DFT results

- Br₅ClCs₂V₂ (space group Amm2): HSE (remark: not the ground state) theoretical density 4.020 g cm⁻³, mean nearest-neighbor separation 2.841 angstrom, unit cell dimension a 6.504 angstrom, unit cell dimension b 7.674 angstrom, lattice parameter c 13.28 angstrom, average Cs-site bond length (12 nearest neighbors) 3.930 angstrom
- Nb₃Ni₂Ta (space group Amm2): r²SCAN theoretical density 10.38 g cm⁻³, mean nearest-neighbor separation 2.605 angstrom, unit cell dimension a 3.566 angstrom, unit cell dimension b 4.200 angstrom, lattice parameter c 12.33 angstrom, mean Ta–neighbor distance (12 nearest neighbors) 2.841 angstrom
- AsIn₂P (space group P4/mmm): r²SCAN theoretical density 6.371 g cm⁻³, mean nearest-neighbor separation 2.796 angstrom, mean P–neighbor distance (6 nearest neighbors) 2.796 angstrom, mean As–neighbor distance (6 nearest neighbors) 2.796 angstrom
- Se₃W (space group P2₁/c): GGA-PBEsol theoretical density 7.946 g cm⁻³, mean nearest-neighbor separation 2.463 angstrom, unit cell dimension a 8.683 angstrom, unit cell dimension b 8.941 angstrom, lattice parameter c 12.43 angstrom, interaxial angle β in the conventional cell 133.2 °